| compound | case | method | remark | result |
|---|---|---|---|---|
| aqueous-phase hydrolysis of the B-O linkage by H3O⁺ in the B(OH)2-OB(OH)2 cluster representing B2O3 | 3 further explicit waters, etchant at 1 mol/L, associative path | r²SCAN-D4/SMD//B3LYP-D4 | this method missed its lab check; probably too high, as the hydronium must stay beside the bond | Gibbs energy barrier at 25 °C (largest rise from the reactants or any minimum reached first) 58.4 kJ/mol; log10 of the Eyring rate per bond in s⁻¹ (25 °C, 1 mol/L of etchant) 2.6 |
| aqueous cleavage of the Sn-O bond of Sn(CH3)(OH)2-OSn(OH)2CH3 (a cluster model of a tin-oxo resist) by H2O2 (keeping its O-O bond) | 3 further explicit waters, etchant at 1 mol/L, a path on which the metal first binds the new group | LC-ωPBE-D3(BJ)/SMD//B3LYP-D4 | this method missed its lab check; the metal has fewer neighbors than in many solids, so may react far more easily than its film; the metal may hold too few waters; ωB97M-V's barriers on metals are below measured ones; forms with a further bridge, which can be much lower, were left out | Gibbs energy barrier at 25 °C (largest rise from the reactants or any minimum reached first) 22.6 kJ/mol; log10 of the Eyring rate per bond in s⁻¹ (25 °C, 1 mol/L of etchant) 8.8 |
| Si-H scission by F⁻(aq) (SiGe model cluster: Si(GeH3)F2-H) | 3 further explicit waters, etchant at 1 mol/L, associative path | DLPNO-CCSD(T)/CBS//B3LYP-D4 plus ωB97M-V/SMD solvation | this method missed its lab check | Gibbs energy barrier at 25 °C (largest rise from the reactants or any minimum reached first) 91.5 kJ/mol; log10 of the Eyring rate per bond in s⁻¹ (25 °C, 1 mol/L of etchant) -3.2 |
| breaking of the Ge-O bond in a cluster model of GeO2, Ge(OH)3-OGe(OH)3, on reaction with HBr in the aqueous phase | 3 further explicit waters, etchant at 1 mol/L, its parts already together, associative path | ωB97M-V/SMD//B3LYP-D4 | this method missed its lab check | Gibbs energy barrier at 25 °C (largest rise from the reactants or any minimum reached first) 35.6 kJ/mol; log10 of the Eyring rate per bond in s⁻¹ (25 °C, 1 mol/L of preassociated etchant) 6.6 |
| aqueous Sn(OH)3-OSn(OH)3 + F⁻ reaction (Sn–O cleavage, SnO2 cluster model) | 2 further explicit waters, etchant at 1 mol/L, a path on which the metal first binds the new group | LC-ωPBE-D3(BJ)/SMD//B3LYP-D4 | this method missed its lab check; the metal has fewer neighbors than in many solids, so may react far more easily than its film; the metal may hold too few waters; ωB97M-V's barriers on metals are below measured ones; forms with a further bridge, which can be much lower, were left out | Gibbs energy barrier at 25 °C (largest rise from the reactants or any minimum reached first) 43.5 kJ/mol; log10 of the Eyring rate per bond in s⁻¹ (25 °C, 1 mol/L of etchant) 5.2 |
| OH⁻ attack on a Ga(OH)2(H2O)-PH2 cluster representing GaP with Ga–P bond rupture in aqueous medium | 3 further explicit waters, etchant at 1 mol/L, an alternative to the lowest path found, hydrolysis | PBE0-D3(BJ)/SMD//B3LYP-D4 | this method missed its lab check; the metal has fewer neighbors than in many solids, so may react far more easily than its film; the metal may hold too few waters; ωB97M-V's barriers on metals are below measured ones | Gibbs energy barrier at 25 °C (largest rise from the reactants or any minimum reached first) 102.2 kJ/mol |
| OH⁻ attack on a B(OH)2-NHSiH3 cluster representing SiBN with B–N bond rupture in aqueous medium | 3 further explicit waters, etchant at 1 mol/L, associative path | PBE0-D3(BJ)/SMD//B3LYP-D4 | this method missed its lab check | Gibbs energy barrier at 25 °C (largest rise from the reactants or any minimum reached first) 58.8 kJ/mol; log10 of the Eyring rate per bond in s⁻¹ (25 °C, 1 mol/L of etchant) 2.5 |
| aqueous oxidation of the Si-H bond of Si(AsH2)(SiH3)(OH)-H (a cluster model of silicon with arsenic) by H2O2 | 3 further explicit waters, etchant at 1 mol/L, an alternative to the lowest path found, one-step oxidation | ωB97M-V/SMD//B3LYP-D4 | this method missed its lab check; probably too high, as this functional overestimates saddles with a long O-O bond | Gibbs energy barrier at 25 °C (largest rise from the reactants or any minimum reached first) 163.2 kJ/mol |